First-principles data

BaMo3Te3 [P6_3/m], hydrogen interstitial | r2SCAN+rVV10 | binding energy Eb of one inserted H atom -0.32 eV | change in cell volume induced by one extra hydrogen atom 5.0 Å³ | net spin moment change of the simulation cell after inserting one hydrogen atom 0.00 μB
gadolinium aluminate perovskite [Pnma], hydrogen interstitial | r2SCAN | binding energy Eb of one inserted H atom -3.39 eV | change in cell volume induced by one extra hydrogen atom 3.9 Å³ | net spin moment change of the simulation cell after inserting one hydrogen atom 1 μB